Crystal & Symmetry & System & Method & Remark & Surface energy [J/m2] \\
\hline
rhombohedral Sn$_{2}$AuPd$_{3}$Sb$_{6}$ & #148 & (0001) face, 7.5 Å film & r2SCAN meta-GGA & - & 0.90 \\
RuAsSe & P21 & (001) surface, 8.5 Å film & DFT-LDA & doubtful: it includes the strain energy of another functional's geometry & 1.24 \\
TiPd & P4/mmm & (110) surface, 15.8 Å film & r2SCAN meta-GGA & - & 2.01 \\
IrN2 & P21/c & (010) surface, 7.3 Å film & GGA-PBEsol & - & 2.57 \\
HfTi2GeO8 & Immm & (001) surface, 9.8 Å film & r2SCAN meta-GGA & - & 0.92 \\
trigonal Ni$_{3}$PdGeSi & #156 & (11$\bar{2}$0) face, 4.0 Å film & HSEsol & doubtful: it includes the strain energy of another functional's geometry & 1.93 \\
YbMn2Ge2 & I4/mmm & (100) surface, 7.8 Å film & GGA-PBEsol & - & 1.79 \\
rhombohedral lanthanum iron oxide & #167 & (11$\bar{2}$0) face, 10.9 Å film & r2SCAN meta-GGA & doubtful: it includes the strain energy of another functional's geometry & 0.92 \\
tetragonal Ni$_{2}$Pt$_{3}$Co$_{2}$Fe & #99 & (110) face, 7.6 Å film & GGA-PBEsol & - & 2.48 \\
Cr2WMoN4 & P-6m2 & (11-20) surface, 4.2 Å film & GGA-PBEsol & - & 2.76 \\
Ti2AgAl3 & P3m1 & (11-20) surface, 4.4 Å film & GGA-PBEsol & - & 1.50 \\
alpha-hafnium metal & - & (0001) face, 10.0 Å film & GGA-PBEsol & - & 1.89 \\
orthorhombic Pt$_{3}$Ti$_{2}$ & #63 & (001) face, 4.6 Å film & HSE06 hybrid DFT & doubtful: it includes the strain energy of another functional's geometry & 1.67 \\
hexagonal Sc$_{2}$N & #186 & (11$\bar{2}$0) face, 9.6 Å film & HSE06 hybrid DFT & doubtful: it includes the strain energy of another functional's geometry & 1.71 \\
monoclinic Zr$_{8}$N$_{3}$O$_{2}$ & #12 & (110) face, 5.5 Å film & SevenNet-l3i5 (machine-learned potential) & - & 0.79 \\
monoclinic NbZr$_{5}$C$_{5}$ & #12 & (100) face, 4.9 Å film & HSE06 hybrid DFT & doubtful: it includes the strain energy of another functional's geometry & 3.92 \\
monoclinic Ge$_{5}$S$_{2}$Se$_{2}$Te & #8 & (010) face, 5.9 Å film & rev-vdW-DF2 & - & 0.50 \\
orthorhombic Al$_{2}$InAs$_{3}$ & #31 & (100) face, 12.3 Å film & PBEsol+D3 & doubtful: it includes the strain energy of another functional's geometry & 0.87 \\
hexagonal zirconium(II) oxide & - & (10$\bar{1}$0) face, 16.7 Å film & optB86b-vdW & doubtful: it includes the strain energy of another functional's geometry & 2.50 \\
YNb2O6 & C2/m & (010) surface, 3.8 Å film & HSE06 hybrid DFT & doubtful: it includes the strain energy of another functional's geometry & 0.72 \\
CaMgSb & I4/mmm & (100) surface, 4.4 Å film & HSE06 hybrid DFT & doubtful: it includes the strain energy of another functional's geometry & 0.72 \\
monoclinic Bi$_{2}$GaIn$_{6}$ & #12 & (110) face, 9.3 Å film & r2SCAN+D4+SOC & doubtful: it includes the strain energy of another functional's geometry & 0.37 \\
cubic CoMnNbHf & #216 & (110) face, 4.3 Å film & HSE06 hybrid DFT & doubtful: it includes the strain energy of another functional's geometry & 1.84 \\
tetragonal VCs$_{2}$F$_{4}$ & #139 & (001) face, 7.3 Å film & r2SCAN+D3(BJ)-ATM & not the ground state & 0.18 \\